First-principles data

compound; symmetry; method; remark; largest atomic moment [μB]; magnetisation [T]; size of the spin polarisation at Fermi level [%]; lead of parallel spins over the best other order [meV per magnetic atom]
orthorhombic MnAu6Zn; Pcca; r²SCAN; the magnetic order is undecided; 4.33; 0.39; 7; 1